Computed values

When the Si-vacancy pair (SiHf–VO) in m-HfO2 (on O bonded to 3 Hf at 2.08 Å on average, magnetization 1 μB per cell at charge -1 and 0 μB per cell at charge -2) is calculated with DD-r2SCAN (remark: such values missed their lab check), the vertical optical ionization energy, electron to the conduction band, initial charge state -2 is 1.60 eV.
When an MFM capacitor of tetragonal (P4mm) KNbO3 (001) with its Ru-terminated RuAl(001) top and bottom electrodes shorted (film of 16 cation layers, bottom termination NbO2, top termination KO, CsCl-structure RuAl electrodes matched to the film lattice, ideal abrupt interfaces, single-domain, P directed away from the bottom interface) is calculated with PBEsol on r2SCAN+rVV10 geometries (remark: not checked against measurements; the electrode is strained by up to 5.8%; sensitive to the k-mesh; carriers spilled into the film in r2SCAN+rVV10, so barriers and fields reflect a pinned band edge, not the interface), the out-of-plane electric field E_film (negative if opposed to the polarization P) is -2.2 MV/cm.